Simulation summary

Q: What does SevenNet-0 (machine-learned potential) give for orthorhombic Ag1 Au1 Sn8 in C222 (remark: doubtful: the cell and its end members may not have kept one structure)?
A: The energy of mixing from AuSn4 and AgSn4 in the Ccce structure is 0.955 meV/atom.